DFT results

Crystal; Symmetry; Method; Result
KHg(CN)2Cl·H2O; Pnma; r2SCAN+rVV10; avg. Bader vol. (Cl) 31.5 Å3
K2MgNpTe4; P2/m; r2SCAN+rVV10; "nearest-neighbour Mg–Te distance 3.02 angstrom; nearest-neighbour Np–Te distance 3.03 angstrom; nearest-neighbour K–Te distance 3.45 angstrom"